Task: estimate the rev-vdW-DF2 result for BiAsSb₂S₃Te₃ in Pm, monoclinic.
Answer: formation energy from the elements -0.2 eV per atom

Task: estimate the HSE06 hybrid DFT result for ZnPb₂SnTe₄ in P2/m, monoclinic (remark: doubtful: it includes the strain energy of another functional's geometry).
Answer: formation energy from the elements -0.3 eV per atom

Q: What does r2SCAN meta-GGA give for GeSnSTe in P4/mmm?
A: The formation energy from the elements is 0.0 eV per atom.

Q: What does PET-OMat-S (machine-learned potential) give for HfZrVTe₆ in Cm, monoclinic (remark: doubtful: it includes the strain energy of another functional's geometry)?
A: The formation energy from the elements is -0.7 eV per atom.

Task: estimate the SevenNet-l3i5 (machine-learned potential) result for GaB3N3As in P3m1.
Answer: formation energy from the elements -0.2 eV per atom

Task: estimate the BEEF-vdW result for IrCu₁₁ in P6̄2m, hexagonal.
Answer: formation energy from the elements 0.0 eV per atom

Task: estimate the SCAN+rVV10 result for Fe₆Cu₃PdIr₂ in P4/mmm, tetragonal (remark: doubtful: it includes the strain energy of another functional's geometry).
Answer: formation energy from the elements 0.0 eV per atom

Q: What does r2SCAN meta-GGA give for Ag₃AuCd₂Ge₂S₄Se₄ in C2, monoclinic?
A: The formation energy from the elements is -0.4 eV per atom.

Q: What does r²SCAN+D3(BJ) give for C10H6Br2CuI4N2 in P-1?
A: The formation energy from the elements is -0.1 eV per atom.

Task: estimate the optB86b-vdW result for Fe₂Mn in Immm, orthorhombic (remark: not the ground state; doubtful: it includes the strain energy of another functional's geometry).
Answer: formation energy from the elements 0.0 eV per atom

Task: estimate the r2SCAN meta-GGA result for AlGaPSb in Pm, monoclinic.
Answer: formation energy from the elements -0.4 eV per atom

Task: estimate the DFT (PBEsol) result for Ga5BP4Sb2 in P3m1.
Answer: formation energy from the elements 0.0 eV per atom

Task: estimate the r2SCAN meta-GGA result for CeFeGe₂ in Cmcm, orthorhombic.
Answer: formation energy from the elements -0.4 eV per atom

Task: estimate the PET-OMat-S (machine-learned potential) result for carbon diselenide in Pa3̄, cubic (remark: doubtful: it includes the strain energy of another functional's geometry).
Answer: formation energy from the elements 0.7 eV per atom

Q: What does r2SCAN meta-GGA give for ZnIrF6 in R-3?
A: The formation energy from the elements is -2.0 eV per atom.

Task: estimate the DFT-LDA result for portlandite CaH₂O₂ (remark: doubtful: it includes the strain energy of another functional's geometry).
Answer: formation energy from the elements -2.2 eV per atom
In the lab, it shows a formation enthalpy of -985.2 kJ/mol (portlandite, 298.15 K).

Q: What does DFT-LDA give for BaZrPd₂Sb₂ in P3̄m1, trigonal (remark: doubtful: it includes the strain energy of another functional's geometry)?
A: The formation energy from the elements is -0.9 eV per atom.

Q: What does PET-OMAD-S (machine-learned potential) give for BeCdGe₂P₄ in I4̄, tetragonal?
A: The formation energy from the elements is -0.2 eV per atom.

Q: What does PET-MAD-S 1.6 (machine-learned potential) give for V4N3 in R-3m?
A: The formation energy from the elements is -1.1 eV per atom.

Q: What does r2SCAN meta-GGA give for Sn₂Zn₃Se₃Te₂ in R3̄m, rhombohedral?
A: The formation energy from the elements is -0.4 eV per atom.

Task: estimate the DFT (PBEsol) result for Sr₂MgAsPO₈ in R3m, rhombohedral.
Answer: formation energy from the elements -2.4 eV per atom

Q: What does r2SCAN meta-GGA give for UPt₄Au in F4̄3m, cubic?
A: The formation energy from the elements is -0.7 eV per atom.

Q: What does HSE06 hybrid DFT give for Ga₅N₂PAs₂ in R3m, rhombohedral (remark: doubtful: it includes the strain energy of another functional's geometry)?
A: The formation energy from the elements is -0.2 eV per atom.

Task: estimate the optB86b-vdW result for Mg₂PtGaO₆ in R3, rhombohedral (remark: doubtful: it includes the strain energy of another functional's geometry).
Answer: formation energy from the elements -1.9 eV per atom

Task: estimate the HSE06 hybrid DFT result for ZrVCu₂Pb₄ in P4mm, tetragonal.
Answer: formation energy from the elements 0.0 eV per atom

Task: estimate the OFR2 result for Cu₅NiSn₂ in R3m, rhombohedral (remark: doubtful: it includes the strain energy of another functional's geometry).
Answer: formation energy from the elements 0.0 eV per atom

Q: What does rev-vdW-DF2 give for BiAs₇Te₁₂ in Pm, monoclinic (remark: doubtful: it includes the strain energy of another functional's geometry)?
A: The formation energy from the elements is 0.0 eV per atom.

Q: What does r²SCAN+rVV10 give for LaYCu₄Si₄ in Cmmm, orthorhombic?
A: The formation energy from the elements is -0.6 eV per atom.

Q: What does RPA@r²SCAN give for NbAu₂ in P6/mmm, hexagonal (remark: doubtful: it includes the strain energy of another functional's geometry)?
A: The formation energy from the elements is -0.2 eV per atom.

Q: What does DFT-LDA give for Ti₃TaCo₄Al₄ in Pmm2, orthorhombic (remark: doubtful: it includes the strain energy of another functional's geometry)?
A: The formation energy from the elements is -0.3 eV per atom.

Q: What does DFT (PBEsol) give for Fe₄Co₃Ni in I4/mmm, tetragonal?
A: The formation energy from the elements is 0.0 eV per atom.

Q: What does DFT (PBEsol) give for CaNiSi₂ in P6₃/mmc, hexagonal?
A: The formation energy from the elements is -0.6 eV per atom.